Computed values

monoclinic V4Nb2Ge3C3 (C2/c, No. 15) by r²SCAN => minimum V–C interatomic distance 2.04 angstrom, minimum Nb–C interatomic distance 2.16 angstrom, minimum V–Ge interatomic distance 2.63 angstrom
monoclinic AgIr2Ca8 (Cm, No. 8) by r²SCAN => ρλ figure of merit along the worst transport axis 45.3 ×10⁻¹⁶ Ω m²
monoclinic TiZr2Sc3N6 (C2/m, No. 12) by r²SCAN => position of the reflectivity dip 520 nm, R_min at the reflectivity dip 6 %
CaMg2Cu9 (P63/mmc) by r²SCAN => per-atom electron population of the occupied Cu(3d) states 9.8, copper 3d band centre (filled states only, Fermi level at zero) -3.18 eV
monoclinic CsNbCl6 (cesium hexachloroniobate(V)) (C2/c, No. 15) by r2SCAN+rVV10 shifted to the HSE06 gap => long-wavelength refractive index 2.01, clamped-ion dielectric permittivity ε(∞) 4.06, RI at 589 nm 2.13, long-wavelength birefringence 0.018, birefringence value (Δn) at λ = 589 nm 0.030, νd 10
tetragonal Ru4VNb3 (P4/mmm, No. 123), 99Ru Mössbauer spectrum by r²SCAN => mean isomer shift δ with respect to metallic ruthenium 0.06 mm/s
Ba6Si2HBr3 (C2/m) by r2SCAN+rVV10 => density-of-states mass of conduction electrons 1.1 m_e, electron effective density of states (Nc) at 300 K 2.9e+19 per cm³, energy distance from the lowest conduction band to the next 0.37 eV, hole effective mass mh* 1.3 m_e, mdh* 2.4 m_e, Nv at 300 K 9.1e+19 per cm³
hexagonal ordered Zr0.5Ti0.5Zn3 (P-6m2, No. 187) by r²SCAN => ΔHf -0.3 eV atom⁻¹
monoclinic Ir3La6As (P2_1/m, No. 11) by r²SCAN => atomic volume 30 Å^3/atom
triclinic IrFeMg2As2 (P-1, No. 2) by r²SCAN => largest spin magnetic moment in an atom-centered sphere 2.77 Bohr magnetons
AlCl4 (P-1) by r2SCAN+rVV10 => effective mass of conduction electrons along a direction inclined 12° to the reciprocal lattice vector a* 11 m_e
tetragonal Pd5ScTe (P4/mmm, No. 123) by r²SCAN => average interband ε₂ between 800 and 2500 nm 37